Simulation summary

gaseous PdCl2(cod), name: dichloro(1,5-cyclooctadiene)palladium by ωB97M-V without VV10//ωB97X-D3(BJ) (remark: not checked against measurements) -> mean electronic polarisability at zero frequency 23.1 Å^3
gaseous MoO2(NH2)(iPr-amd), name: amido(N,N'-diisopropylacetamidinato)dioxomolybdenum by ωB97M-V without VV10//ωB97X-D3(BJ) (remark: not checked against measurements) -> mean electronic polarisability at zero frequency 25.0 Å^3